Calculated properties

monoclinic CoHf3Ge3 (C2/m) by DFT (r2SCAN) -> density of states at the Fermi energy including spin-orbit interaction 0.40 per eV per atom
monoclinic K3AsO3Se (P21/m) by DFT (r2SCAN) -> per-atom electron population of the occupied O(2p) states 5.0, band center ε_2p − E_VBM of occupied O states -2.18 eV, per-atom electron population of the occupied Se(4p) states 4.9, band center ε_4p − E_VBM of occupied Se states -0.77 eV
monoclinic SrCo3O13P3 (P21/m) by r2SCAN+U -> elastic constant C44 30.9 GPa, elastic constant C55 41.1 GPa, elastic constant C66 47.9 GPa, elastic constant C15 -16.9 GPa, elastic constant C25 -5.4 GPa, elastic constant C35 -6.4 GPa
Fe6SiB2 (Immm) by DFT (r2SCAN) -> saturation magnetization 1.76 T, spin polarization at the Fermi level -39 %
trigonal Na5AlP2O8F2 (P-3) by DFT (r2SCAN) -> CBM effective mass 0.53 m_0
monoclinic WPbBa2O6 (C2/m) by r2SCAN shifted to the HSE06 gap + SOC -> calculated onset–gap separation (E_onset − E_gap) 0.14 eV, optical absorption edge at 10 μm⁻¹ (direct transitions only) 3.30 eV, α at 589 nm (direct transitions only) 0.00 per μm, ideal solar conversion efficiency of a 0.5 micron thick PV cell without phonon-assisted absorption 7.1 %
rhombohedral Rh9Y2Ba (R-3m) by DFT (r2SCAN) -> plasma frequency ω_p 3.50 eV, rms Fermi velocity ⟨v_F²⟩^(1/2) 3.00 ×10⁵ m/s, figure of merit ρ_0λ 13.1 ×10⁻¹⁶ Ω m², ω_p,min 3.19 eV, ħω_p (max) 3.64 eV, product of bulk resistivity and mean free path (ρ_0λ) along the optimal axis 12.8 ×10⁻¹⁶ Ω m²
monoclinic RuMg5 (C2/m) by DFT (r2SCAN) -> reflectivity for light of wavelength 450 nm 64 %, reflectivity for light of wavelength 550 nm 56 %, reflectivity for light of wavelength 633 nm 53 %, reflectivity for light of wavelength 650 nm 53 %
hexagonal Ga2Ni3Sr (P6/mmm) by DFT (r2SCAN) -> DOS(E_F) 0.25 per eV per atom
Ca3RhSi3 (Cmcm) by DFT (r2SCAN) -> bulk modulus K 74 GPa
tetragonal Ag5La4Sb7 (I-42m) by r2SCAN+rVV10 -> atomic volume 26 Å³/atom
tetragonal GaRhMg2Ba (P4/mmm) by DFT (r2SCAN) -> size of the Mg NMR quadrupolar coupling C_Q 18.8 MHz, highest ν_NQR(Mg) 5.55 MHz, electric field gradient V_zz at Rh -2.55 ×10²¹ V/m², asymmetry parameter η of the Rh EFG tensor 0.00, electric field gradient V_zz at Ga -17.7 ×10²¹ V/m², asymmetry parameter η of the Ga EFG tensor 0.00